DFT results

rev-vdW-DF2 gives Sn in place of one Ni atom 4.4 Å below the Ni-terminated δ-Ni2Si(100) surface (axes b < a < c) a Sn height above the topmost atoms of the clean surface of -4.23 angstrom, a Δr(Sn) relative to the lattice site of 0.19 angstrom, a d_min(Sn–Ni) of 2.55 angstrom, a d_min(Sn–Si) of 2.63 angstrom, an atoms-in-molecules (AIM) charge of tin of 0.53 e and a largest shift in a host atom's position of 0.55 angstrom.